Calculations on an In atom (bonded to 5 O; 2.97 Å from the defect) at an O vacancy holding two H (charge +2; as one H on metal and a hydroxyl; the missing O was bonded to 3 In; nearest metals In at 2.0 Å, In at 2.2 Å, In at 2.2 Å, Ga at 3.0 Å and Zn at 3.1 Å) in amorphous In-Ga-Zn oxide (In:Ga:Zn = 4:2:3) with DFT-r2SCAN (remark: such values missed their lab check, which had only other elements; a learned potential made the glass) yield a C_Q(¹¹⁵In) of 203 MHz and a ηQ of 0.64.

Calculations on an In atom (bonded to 5 O; 3.74 Å from the defect) at an O vacancy holding two H (charge +2; as one H on metal and a hydroxyl; the missing O was bonded to 2 In, 1 Ga and 1 Zn; nearest metals Zn at 2.0 Å, Ga at 2.1 Å, In at 2.6 Å, In at 2.7 Å and Ga at 3.3 Å) in a-InGaZnO4 (low density, 4.75 g/cc) with HSE06 on r2SCAN geometries (remark: such values missed their lab check, which had only other elements; a learned potential made the glass) yield a C_Q(¹¹⁵In) of 234 MHz.

With HSE06 on r2SCAN geometries, we obtain for an In atom (bonded to 6 O at 2.07 to 2.39 Å) in amorphous indium-gallium oxide (3:1 In:Ga) (quenched, defect-free, sample ID 1) (remark: such values missed their lab check, which had only other elements; a learned potential made the glass) a C_Q(¹¹⁵In) of -267 MHz.

With HSE06 on r2SCAN geometries, we obtain for an In atom (bonded to 6 O at 2.17 to 2.34 Å) in amorphous 5:1:3 indium-gallium-zinc oxide (quenched, defect-free, sample ID 4) (remark: such values missed their lab check, which had only other elements; a learned potential made the glass) a C_Q(¹¹⁵In) of 109 MHz.

With r2SCAN with semicore states, we obtain for an In atom (bonded to 6 O at 2.10 to 2.26 Å) in amorphous indium-zinc oxide (1:1 In:Zn) (quenched, defect-free, sample ID 4) (remark: such values missed their lab check, which had only other elements; a learned potential made the glass) a C_Q(¹¹⁵In) of 151 MHz.

With DFT-r2SCAN, we obtain for an In atom (neighbours O at 2.04, 2.10, 2.11 and 2.34 Å; H at 1.87 Å; nearest metal In at 3.36 Å; 1.87 Å from the defect) at interstitial H (charge -1; as H on metal; nearest metals In at 1.9 Å, In at 2.0 Å, In at 2.7 Å, In at 2.9 Å and In at 3.4 Å) in amorphous indium-zinc oxide (5:1 In:Zn) (remark: such values missed their lab check, which had only other elements; a learned potential made the glass; usually not the lowest form at this charge; includes a lasting rearrangement of the glass) a C_Q(¹¹⁵In) of 80 MHz and a ηQ of 0.40.

With HSE06 on r2SCAN geometries, we obtain for an In atom (bonded to 5 O; 2.75 Å from the defect) at interstitial H (charge +1; as a hydroxyl; nearest metals In at 2.7 Å, In at 2.8 Å, In at 3.1 Å, In at 3.2 Å and In at 3.2 Å) in amorphous In2O3 (remark: such values missed their lab check, which had only other elements; a learned potential made the glass; includes a lasting rearrangement of the glass) a C_Q(¹¹⁵In) of -217 MHz.

Calculations on an In atom (bonded to 5 O at 2.06 to 2.23 Å) in amorphous 3:1:2 indium-gallium-zinc oxide (quenched, defect-free, sample ID 3) with DFT-r2SCAN (remark: such values missed their lab check, which had only other elements; a learned potential made the glass) yield a C_Q(¹¹⁵In) of 192 MHz and a ηQ of 0.38.

With LAK on r2SCAN geometries, we obtain for an In atom (bonded to 6 O; 3.74 Å from the defect) at an O vacancy (charge +2; the missing O was bonded to 1 In, 1 Ga and 2 Zn; nearest metals Zn at 1.7 Å, In at 2.3 Å, Ga at 2.5 Å, Zn at 3.1 Å and Zn at 3.3 Å) in amorphous In-Ga-Zn oxide (In:Ga:Zn = 1:1:2) (remark: such values missed their lab check, which had only other elements; a learned potential made the glass; includes a lasting rearrangement of the glass) a C_Q(¹¹⁵In) of 74 MHz.

With LAK on r2SCAN geometries, we obtain for an In atom (bonded to 5 O; 2.70 Å from the defect) at interstitial H (charge -1; as a hydroxyl; nearest metals Ga at 2.3 Å, In at 2.7 Å, Ga at 2.9 Å, In at 2.9 Å and Ga at 2.9 Å) in amorphous In-Ga-Zn oxide (In:Ga:Zn = 2:2:1) (remark: such values missed their lab check, which had only other elements; a learned potential made the glass; metals trap two of the electrons, and in HSE06 such forms are almost never as stable as charge +1) a C_Q(¹¹⁵In) of -294 MHz.

Calculations on an In atom (bonded to 5 O; 3.78 Å from the defect) at interstitial H (charge +1; as a hydroxyl; nearest metals In at 2.5 Å, In at 2.7 Å, In at 2.8 Å, Zn at 2.8 Å and In at 2.9 Å) in amorphous 2:1:2 indium-gallium-zinc oxide with HSE06 on r2SCAN geometries (remark: such values missed their lab check, which had only other elements; a learned potential made the glass; includes a lasting rearrangement of the glass; the sign means little, as η is near 1) yield a C_Q(¹¹⁵In) of 240 MHz.

Calculations on an In atom (bonded to 5 O at 2.05 to 2.20 Å) in amorphous indium-gallium oxide (1:1 In:Ga) (quenched, defect-free, sample ID 2) with r2SCAN with semicore states (remark: such values missed their lab check, which had only other elements; a learned potential made the glass) yield a C_Q(¹¹⁵In) of -147 MHz.

Calculations on an In atom (bonded to 6 O; to 5 O without the defect; 2.95 Å from the defect) at an O vacancy (charge +2; the missing O was bonded to 3 In and 1 Zn; nearest metals In at 2.4 Å, In at 2.5 Å, Zn at 2.7 Å, In at 2.9 Å and Zn at 3.1 Å) in amorphous 5:1:6 indium-gallium-zinc oxide with DFT-r2SCAN (remark: such values missed their lab check, which had only other elements; a learned potential made the glass; the sign means little, as η is near 1) yield a C_Q(¹¹⁵In) of 293 MHz and a ηQ of 0.97.

With DFT-r2SCAN, we obtain for an In atom (bonded to 5 O and 1 H; to 5 O without the defect; 2.24 Å from the defect) at an O vacancy holding one H (charge -1; as H on metal; the missing O was bonded to 3 In and 1 Zn; nearest metals Zn at 1.9 Å, In at 2.2 Å, In at 2.2 Å, In at 2.8 Å and Zn at 3.5 Å) in amorphous 2:1:1 indium-gallium-zinc oxide (remark: such values missed their lab check, which had only other elements; a learned potential made the glass; it may ionize in a larger cell; metals trap two of the electrons, and in HSE06 such forms are almost never as stable as charge +1) a C_Q(¹¹⁵In) of 225 MHz and a ηQ of 0.73.

Calculations on an In atom (bonded to 6 O; 3.89 Å from the defect) at an O vacancy (charge +2; the missing O was bonded to 2 In and 1 Ga; nearest metals In at 2.1 Å, In at 2.2 Å, Ga at 2.2 Å, In at 3.2 Å and In at 3.9 Å) in amorphous 4:1:1 indium-gallium-zinc oxide with HSE06 on r2SCAN geometries (remark: such values missed their lab check, which had only other elements; a learned potential made the glass) yield a C_Q(¹¹⁵In) of -189 MHz.

With LAK on r2SCAN geometries, we obtain for an In atom (with a share of the trapped electrons; neighbours O at 2.11, 2.19 and 2.33 Å; nearest metal Ga at 2.99 Å; 2.05 Å from the defect) at an O vacancy holding one H (charge -1; as H on metal; the missing O was bonded to 2 In and 1 Ga; nearest metals Ga at 1.8 Å, In at 1.8 Å, In at 2.0 Å, Ga at 3.2 Å and Ga at 3.2 Å) in amorphous 1:3:2 indium-gallium-zinc oxide (remark: such values missed their lab check, which had only other elements; a learned potential made the glass; it may ionize in a larger cell; metals trap two of the electrons, and in HSE06 such forms are almost never as stable as charge +1) a C_Q(¹¹⁵In) of -355 MHz and a ηQ of 0.45.

With LAK on r2SCAN geometries, we obtain for an In atom (bonded to 5 O; 2.66 Å from the defect) at interstitial H (charge -1; as a hydroxyl; nearest metals Ga at 2.5 Å, Ga at 2.6 Å, Ga at 2.6 Å, In at 2.7 Å and Ga at 3.4 Å) in amorphous 1:2:1 indium-gallium-zinc oxide (remark: such values missed their lab check, which had only other elements; a learned potential made the glass; metals trap two of the electrons, and in HSE06 such forms are almost never as stable as charge +1; includes a lasting rearrangement of the glass; the sign means little, as η is near 1) a C_Q(¹¹⁵In) of -140 MHz.

With DFT-r2SCAN, we obtain for an In atom (with a share of the trapped electrons; neighbours O at 2.11, 2.18, 2.21 and 2.28 Å; nearest metal In at 3.02 Å; 1.96 Å from the defect) at an O vacancy (charge 0; the missing O was bonded to 3 In and 1 Zn; nearest metals In at 2.0 Å, In at 2.0 Å, In at 2.7 Å, Zn at 2.7 Å and Zn at 2.9 Å) in amorphous indium-zinc oxide (1:3 In:Zn) (remark: such values missed their lab check, which had only other elements; a learned potential made the glass; it may ionize in a larger cell) a C_Q(¹¹⁵In) of 216 MHz and a ηQ of 0.42.

Calculations on an In atom (bonded to 5 O; to 6 O without the defect; 2.33 Å from the defect) at an O vacancy holding one H (charge +1; as H on metal; the missing O was bonded to 4 In; nearest metals In at 2.1 Å, In at 2.2 Å, In at 2.3 Å, In at 2.6 Å and In at 3.5 Å) in amorphous 10:1:1 indium-gallium-zinc oxide with HSE06 on r2SCAN geometries (remark: such values missed their lab check, which had only other elements; a learned potential made the glass) yield a C_Q(¹¹⁵In) of -202 MHz.

Calculations on an In atom (bonded to 5 O at 2.08 to 2.24 Å) in amorphous indium-gallium oxide (2:1 In:Ga) (quenched, defect-free, sample ID 1) with r2SCAN with semicore states (remark: such values missed their lab check, which had only other elements; a learned potential made the glass) yield a C_Q(¹¹⁵In) of 212 MHz.

Calculations on an In atom (bonded to 5 O; to 6 O without the defect; 3.64 Å from the defect) at an O vacancy holding one H (charge -1; as H on metal; the missing O was bonded to 3 In; nearest metals In at 1.8 Å, In at 2.0 Å, In at 2.5 Å, Zn at 2.6 Å and In at 3.6 Å) in amorphous 3:1:1 indium-gallium-zinc oxide with HSE06 on r2SCAN geometries (remark: such values missed their lab check, which had only other elements; a learned potential made the glass; metals trap two of the electrons, and in HSE06 such forms are almost never as stable as charge +1) yield a C_Q(¹¹⁵In) of -376 MHz.

Calculations on an In atom (bonded to 6 O; 3.71 Å from the defect) at an O vacancy holding two H (charge 0; as two H on metals; the missing O was bonded to 4 In; nearest metals In at 2.3 Å, In at 2.6 Å, In at 2.6 Å, In at 2.8 Å and Zn at 3.0 Å) in amorphous indium-zinc oxide (1:2 In:Zn) with DFT-r2SCAN (remark: such values missed their lab check, which had only other elements; a learned potential made the glass) yield a C_Q(¹¹⁵In) of 98 MHz and a ηQ of 0.34.

With LAK on r2SCAN geometries, we obtain for an In atom (bonded to 4 O; 3.65 Å from the defect) at interstitial H (charge -1; as H on metal; nearest metals In at 1.8 Å, In at 1.9 Å, Zn at 2.9 Å, In at 3.0 Å and Zn at 3.4 Å) in amorphous In-Zn oxide (In:Zn = 2:1) (remark: such values missed their lab check, which had only other elements; a learned potential made the glass; usually not the lowest form at this charge) a C_Q(¹¹⁵In) of -202 MHz.

With LAK on r2SCAN geometries, we obtain for an In atom (bonded to 6 O at 2.07 to 2.39 Å) in amorphous In-Ga oxide (In:Ga = 1:2) (defect-free, quenched sample 1) (remark: such values missed their lab check, which had only other elements; a learned potential made the glass) a C_Q(¹¹⁵In) of 236 MHz.